PBEsol gives RbAgCaH4 in I4mm a mean electron effective mass of 1.15 electron masses.